Calculated properties

Task: estimate the DFT-HSE06 result for W on Hf's site next to Zr on Hf's site in monoclinic HfO2 (P21/c) (charge 0, spin 1, about C1 symmetry, nucleus: Hf with 7 O at 2.04 to 2.25 Å, 3.42 Å from the atom with the most spin) (remark: hardly checked against measurements for such a metal; the isotropic part lacks core polarization).
Answer: isotropic component of the ¹⁷⁷Hf hyperfine tensor 8.45 MHz and ¹⁷⁷Hf dipolar HFC A_dip (A∥ = A_iso + 2A_dip) 0.28 MHz